{"formula": "rhombohedral LuTl2LiF6", "sg": "R-3m", "xc": "HSE06", "volume [Å³ per atom]": 18}
{"formula": "trigonal lutetium oxyselenide", "sg": "P-3m1", "xc": "r2SCAN", "energy of formation [eV per atom]": -3.3}